First-principles data

crystal; space group; system; method; result
Bi₇RuO₈(NO₃)₈; #3; -; r²SCAN+rVV10; "shear modulus μ 32 GPa; elastic modulus 82 GPa"
Ir₂SnB; #189; (0001) surface plane, slab: large; r²SCAN; "energy of hydrogen adsorption with the regularized-restored SCAN (r²SCAN) functional -0.50 eV; energy of sulfur adsorption with the regularized-restored SCAN (r²SCAN) functional -1.24 eV; E_ads(H) − E_ads(S) (r2SCAN) 0.73 eV"